Simulation summary

Crystal & Space group & System & Functional & Remark & Result \\
\hline
ZrFeSi & Pnma & (201) surface & r²SCAN & - & work function 3.91 eV \\
ScSbTe3 & R3m & - & HSE06+D3 & - & calculated minimum direct band gap 0.76 eV; calculated fundamental gap including spin–orbit effects 0.13 eV; ρ 6.31 g/cc; E_compound − E_competing phases 13 meV/atom \\
strontium palladium silicide (Sr2PdSi3) & P6/mmm & - & r²SCAN & - & total magnetic moment per atom 0.00 Bohr magnetons per atom \\
MgTi2Te4 & C2/m & - & r²SCAN & - & heat of formation -0.90 eV atom⁻¹ \\
Fe8Ga & I4/mmm & - & r²SCAN & - & heat of formation -0.04 eV atom⁻¹ \\
alpha-ZnCl2 & - & - & r²SCAN & - & ion-clamped dielectric constant (r²SCAN) 2.84 \\
Al8BC5 & R-3m & - & r²SCAN+rVV10 & - & atomic volume 11.7 Å³/atom \\
intermetallic Ca3Bi4(311) & Fdd2 & - & r²SCAN & - & surface energy per unit area 0.50 J/m^2 \\
calcium niobium vanadium oxide (CaNb4VO12) & P1 & - & r²SCAN+U & without scattering by spins & lattice thermal conductivity along the a axis at 300 K from the Boltzmann transport equation with r2SCAN+U 4.06 W/(m·K); lattice thermal conductivity along the b axis at 300 K (BTE, r2SCAN+U) 3.70 W/(m·K); r²SCAN+U Boltzmann transport lattice thermal conductivity κ_lat along [001] at 300 K 2.78 W/(m·K); lattice thermal conductivity along the most conductive direction at 300 K (BTE, r2SCAN+U) 4.17 W/(m·K); κl,avg (300 K, isotopically pure, BTE, r²SCAN+U) 3.51 W/(m·K) \\
strontium gold oxide (SrAu2O4) & I41/a & carriers: electrons, per-atom: 0.05 & GGA-PBEsol & - & Tc at 0.05 e/atom electron doping 0.8 K; superconducting critical temperature Tc at an electron doping of 0.05 per atom (anisotropic theory) 1.6 K; electron-phonon coupling constant λ at a doping of 0.05 electrons per atom 0.40; α²F-weighted log-average phonon energy with 0.05 extra electrons per atom 21.8 meV \\
intermetallic TaCo3Ga2(10-10) & P-3m1 & - & r²SCAN & - & work function 4.64 eV \\
MgCN2 & R-3m & - & r²SCAN+rVV10 & without LO-TO splitting & highest-frequency Γ mode without LO–TO splitting 2148 cm^-1 \\
Ga2AlN3 & Cmc21 & - & r²SCAN+D4 & - & atomic volume 11.0 Å³/atom \\
β-Zn2P2O7 & C2/m & - & HSE & - & ion-clamped dielectric constant 2.92; lowest optical phonon frequency ω_opt(Γ) 63 cm^-1; highest zone-centre vibrational frequency including the LO shift 1237 cm^-1 \\
W2AlB2 & Cmmm & spin-orbit: if heavy & the Boltzmann equation for a metal (on r²SCAN's electron-phonon coupling, with PBEsol's spin-orbit correction) & - & intrinsic (phonon-limited) resistivity ρe-ph at T = 300 K (r²SCAN plus SOC correction, if any) 14.52 uOhm cm; electrical resistivity due to phonon scattering at 300 K in the direction of highest conductivity (r²SCAN plus any spin-orbit coupling correction) 7.21 uOhm cm; ρ_max/ρ_min over directions (r2SCAN, SOC-corrected where applicable) 5.94; r2SCAN electron mean free path at 300 K, including any spin-orbit correction 8.9 nm; electron mean free time in the Drude model at 300 K 13.5 fs; r2SCAN resistivity of a square wire of width 8 nm at 300 K, including any spin-orbit correction 12.6 uOhm cm \\
SrCa3O4 & R-3m & - & r²SCAN & - & total (electronic + ionic) dielectric constant 15.0 \\
ordered TbSe0.5S0.5 & I41/amd & - & r²SCAN & 4f levels left out & calculated band gap Eg 0.00 eV \\
cesium yttrium zinc telluride (CsYZnTe3) & Cmcm & - & HSE & - & calculated minimum direct band gap 2.14 eV \\
intermetallic MoIr2 & Pnma & - & r²SCAN & - & compression modulus 350 GPa \\
Ni2ZnSi2 & P-3m1 & - & r²SCAN & - & atomic volume 12.5 Å³/atom \\
ordered Mg0.75Hg0.25Te & P-43m & - & AMSET without the carriers' screening of phonons (r²SCAN's bands fitted to HSE06's, with spin-orbit coupling) & - & relative contribution of polar optical phonons to hole scattering in the pure crystal at 600 K 94 %; p-type power factor anisotropy at 600 K (AMSET, best-axis peak over worst-axis value at the same doping) 1.0; (S²σ)_max for hole doping along the highest-PF axis (AMSET, T = 600 K) 8.0 μW/(cm K²); electrical conductivity σ computed with AMSET for 10¹⁹ cm⁻³ hole doping at 600 K 14 S/cm; μh (p = 10¹⁹ cm⁻³, 600 K, AMSET) 9 cm² V⁻¹ s⁻¹ \\
CaB2C6 & Fmm2 & - & r²SCAN & - & atomic volume 11.4 Å³/atom \\
rubidium titanium tantalum oxide (RbTiTaO5) & Pnma & (001) facet & r²SCAN & - & surface energy per unit area 0.32 J/m^2 \\
Mg3NF3 & Pm-3m & temperature: 300, grain: 20 & GGA-PBEsol & - & lattice thermal conductivity along the most conductive direction at 300 K from the Boltzmann transport equation with PBEsol 16.74 W/(m·K); average lattice thermal conductivity of the isotopically pure crystal at 300 K (BTE, PBEsol) 17.15 W/(m·K); proportion of heat-carrying phonon scattering caused by 4-phonon interactions at 300 K (Peierls-Boltzmann equation, DFT-PBEsol) 17.9 %; mean free path at which the normalised cumulative κph reaches 0.5 at 300 K in PBEsol BTE calculations 30.6 nm; lattice thermal conductivity along the a axis at 300 K from the Boltzmann transport equation with the PBEsol functional 16.74 W/(m·K); κL along b at 300 K (BTE, PBEsol) 16.74 W/(m·K) \\